DFT results

When Sc₈Al₃InSe₄ (R-3m, #166) is calculated with r2SCAN (remark: doubtful: the cell and its end members may not have kept one structure), the energy of mixing ΔE_mix (reference states: Sc₂InSe and Sc₂AlSe, both in space group R-3m) is 5.136 meV/atom.